{"compound": "Mg2GaSbN4", "space_group": "Pmn2_1", "system": "Li at an interstitial site", "method": "the study of a defect (r²SCAN, against HSE06's band edges)", "defect's formation energy in mid-gap, under the growth that favours it [eV]": 0.48, "interstitial's formation energy in mid-gap, from its element [eV]": -0.52}
{"compound": "ordered CdTe0.25Se0.75", "space_group": "Pmm2", "system": "substitutional Ge on the Te site", "method": "the study of a defect (r²SCAN+rVV10, against HSE06's band edges, with one trapped carrier's self-interaction removed)", "defect's formation energy in mid-gap, under the growth that favours it [eV]": 2.06}
{"compound": "MgZn2S3", "space_group": "Cmc2_1", "system": "F at an interstitial site", "method": "the study of a defect (r²SCAN, against HSE06's band edges, with one trapped carrier's self-interaction removed)", "defect's formation energy in mid-gap, under the growth that favours it [eV]": 1.49, "interstitial's formation energy in mid-gap, from its element [eV]": -2.59}
{"compound": "ZnTa2O6", "space_group": "Pbcn", "system": "interstitial Al", "method": "the study of a defect (r²SCAN, against HSE06's band edges)", "defect's formation energy in mid-gap, under the growth that favours it [eV]": -2.09, "interstitial's formation energy in mid-gap, from its element [eV]": -5.26}